We ran HSE06+D3 on Sb2STe2 [P2/m, #10] and found that its lattice parameter along the a axis is 7.111 Å, its b lattice parameter is 4.129 Å, its unit cell dimension c is 10.35 Å, its ρ_calc is 5.908 g/cc, its average nearest-neighbor distance ⟨dNN⟩ is 2.796 Å and its conventional unit-cell parameter β is 101.1 °.

When a (10-10) film of Mg2Ir3Sb (about 8 Å thick, orientation given in the ordered crystal's axes, with cadmium in place of the outermost magnesium) is calculated with r2SCAN, the work function is 4.57 eV.

We ran SCAN+rVV10 on Sn incorporated on the Al sublattice (Sn_Al) in VMnFeAl [F-43m, #216] (on 1 of 8 sublattice sites) (remark: doubtful) and found that its density of states N(E) averaged over approximately EF ± 0.4 eV is 0.563 states/eV per atom and its total magnetization of the cell is 7 Bohr magnetons.

We ran PET-OMAD-S (machine-learned potential) on Sb incorporated on the Pb sublattice (SbPb) in Sc5Pb3 [P63/mcm, #193] (on 1 of 12 sublattice sites) and found that its substitution energy E_sub is -1.00 eV.